formula  symmetry  method  remark  enthalpy of formation [eV/atom]
In5Al3P8  No. 12  optB88-vdW  doubtful: it includes the strain energy of another functional's geometry  -0.1